Simulation summary

r²SCAN+SOC predicts that Zr$_{3}$Ir$_{2}$AuAl$_{3}$ (#189) (remark: doubtful: it includes the strain energy of another functional's geometry) has an E$_{form}$ of -0.9 eV atom⁻¹.
HSE06+D3(BJ) gives ZrSnSe4 (Cmc21) (remark: doubtful: it includes the strain energy of another functional's geometry) an E$_{form}$ of -1.0 eV atom⁻¹.
r2SCAN predicts that Ir$_{2}$PtNiAl$_{4}$ (#99) has a lattice parameter a of 2.949 Å, a unit cell dimension c of 12.20 Å, a density of 11.68 g/cc, an average nearest-neighbor distance ⟨d$_{NN}$⟩ of 2.561 Å and a shortest interatomic contact of 2.494 Å.
HSE06 gives Se$_{Zn}$ (site 2 of 3) in 6H-zinc sulphide (#186) (site fraction 1/18) a computed max. energy gap near E$_{F}$ of 2.230 eV and a computed energy of the lowest unoccupied state relative to the highest occupied state of 2.230 eV. In experiments on undoped ZnS (6H, P63mc), the band gap is 3.84 eV.
HSE06 gives SbAlO3 (R3m) a volume per atom of 11 A^3/atom.
PBEsol predicts that Mg$_{6}$RhAg (#139) has an E$_{form}$ of -0.2 eV atom⁻¹.
r2SCAN gives Zr$_{2}$Pd$_{2}$InBi (#122) an E$_{form}$ of -0.7 eV atom⁻¹.
r²SCAN+D3(BJ) gives Be6SeS5 (P31m) an E$_{form}$ of -1.1 eV atom⁻¹.